Simulation summary

Q: What does r2SCAN+rVV10 give for tetragonal ReTe$_{2}$Cl$_{4}$ [I$\bar{4}$, No. 82]?
A: The number of 5d electrons per rhenium atom in filled states is 5.9, the DOS-weighted average of E − E$_{VBM}$ over occupied Re 5d states is -2.40 eV, the number of 5s electrons per tellurium atom in filled states is 1.9, the DOS-weighted average of E − E$_{VBM}$ over occupied Te 5s states is -10.57 eV, the number of 5p electrons per tellurium atom in filled states is 3.4 and the DOS-weighted average of E − E$_{VBM}$ over occupied Te 5p states is -3.24 eV.